{"formula": "F/NH-terminated β-Si₃N₄(0001) (6.0 F/nm², 6.0 NH/nm²)", "case": "etch step (*N)SiF3 + Cl(g) → *N• + SiClF3(g) (Cl• breaking the last Si-N back bond, from the Si side; once the site has reacted with 2 HF), simulation cell with a 1.50 nm² cross-section parallel to the surface", "xc": "RPBE//r2SCAN+rVV10", "remark": "not checked against measurements", "desorption energy of the gaseous product [eV]": -0.14}
{"formula": "H-Si(100) surface (2×1, 1 H on each dimer atom)", "case": "etch step (*Si)2(*SiH)Si• + SF4(g) → (*Si)2(*SiH)SiF + SF3(g) (the dangling bond taking F from SF4), computational cell spanning 1.18 nm² in the surface plane", "xc": "HSE06-D3(BJ)//r2SCAN+rVV10", "remark": "not checked against measurements; a structure isn't fully relaxed; its electronic state is in doubt", "desorption energy of the gaseous product [eV]": 0.03}